Simulation summary

Task: estimate the r2SCAN on HSE06 geometries result for a hydrogen–vacancy defect pair (H_i–Vac_Ga) in α-GaN (charge 0, spin 1, about Cs symmetry, nucleus: Ga with 4 N at 1.89 to 1.98 Å, 4.7 Å from the atom with the most spin) (remark: the isotropic part lacks core polarization; in a test radical the isotropic part was over 25% off the all-electron value).
Answer: isotropic ⁶⁹Ga hyperfine coupling a -15.4 MHz and axial ⁶⁹Ga hyperfine coupling b (A∥ = a + 2b) 1.10 MHz

Q: What does PBEsol on HSE06 geometries give for Ge on Ga's site next to a vacancy of Ga in β-Ga2O3 [C2/m] (charge 0, spin 1, on the Ga site with 4 O at a mean 1.84 Å and the Ga site with 4 O at a mean 1.84 Å, about C2h symmetry, nucleus: Ga with 4 O at 1.83 to 1.86 Å, 4.28 Å from the atom with the most spin, mean of 2 alike) (remark: the isotropic part lacks core polarization)?
A: The isotropic ⁶⁹Ga hyperfine coupling a is -3.64 MHz and the axial ⁶⁹Ga hyperfine coupling b (A∥ = a + 2b) is 0.18 MHz.

Q: What does DD-PBE0 on HSE06 geometries give for a zinc–zinc defect pair (ZnGa–ZnGa) in monoclinic InGaZnO4 [P2/m] (Ga and Zn ordered in rows, charge -1, spin 1/2, about Cs symmetry, nucleus: Ga with 5 O at 1.88 to 2.03 Å, 4.0 Å from the atom with the most spin, mean of 2 alike) (remark: the isotropic part lacks core polarization)?
A: The isotropic ⁶⁹Ga hyperfine coupling a is -6.48 MHz and the axial ⁶⁹Ga hyperfine coupling b (A∥ = a + 2b) is 0.53 MHz.